Calculated properties

Formula, Symmetry, System, Functional, E_surf [J m-2]
CoAu2O5, P-1, (01-1) surface plane, r2SCAN meta-GGA, 0.44
Sr4ZrN4, P-1, (01-1) surface plane, r2SCAN meta-GGA, 0.89